Pb$_2$TeS in R$\bar{3}$m; r²SCAN+rVV10; density 7.95 g/cm³; energy above competing phases 23 meV/atom; cohesive energy 3.50 eV/atom
IrRe in Pmma; r2SCAN; density 21.98 g/cm³; cohesive energy 7.65 eV/atom; states at Fermi level 0.45 per eV per atom
Pd2Ag7 in P-31m; r²SCAN+rVV10; density 10.93 g/cm³; energy above competing phases 17 meV/atom; cohesive energy 3.50 eV/atom; states at Fermi level 0.28 per eV per atom
Be$_4$CaSrAs$_4$ in P4/mmm; r²SCAN+rVV10; density 4.33 g/cm³; energy above competing phases 45 meV/atom; cohesive energy 3.91 eV/atom
calcium uranate in R$\bar{3}$m; r2SCAN; density 7.44 g/cm³; cohesive energy 6.63 eV/atom [expt.: density = 7.45 g/cm³]
cubic perovskite lithium barium fluoride; r²SCAN+rVV10; density 5.38 g/cm³; energy above competing phases -38 meV/atom; cohesive energy 5.15 eV/atom [expt.: density = 5.237 g/cm³ (single crystal, 293 K, X-ray density)]
Hf$_2$CS MAX phase in P6$_3$/mmc; r2SCAN; density 11.21 g/cm³; cohesive energy 7.31 eV/atom; states at Fermi level 0.144 per eV per atom
Ni$_4$GeSi in Pnma; r2SCAN; density 8.11 g/cm³; energy above competing phases 9 meV/atom; cohesive energy 4.92 eV/atom; states at Fermi level 0.23 per eV per atom
Mo3Ge4Si2 in I4/mmm; r2SCAN; density 8.09 g/cm³; energy above competing phases 55 meV/atom; cohesive energy 4.84 eV/atom; states at Fermi level 0.08 per eV per atom
manganese silicon telluride in P$\bar{3}$1c; r2SCAN; density 5.31 g/cm³; cohesive energy 3.33 eV/atom
AlRu$_2$Th$_2$ in Immm; r2SCAN; density 10.79 g/cm³; cohesive energy 6.17 eV/atom; states at Fermi level 0.774 per eV per atom
NiReP in P$\bar{6}$2m; r2SCAN; density 12.96 g/cm³; energy above competing phases 120 meV/atom; cohesive energy 5.49 eV/atom; states at Fermi level 0.44 per eV per atom